DFT results

## Cs1 Li12 Na3 O16 Si4 (I4/m), (001) surface plane, alternative termination
r²SCAN results
E_surf: 2.83 J m-2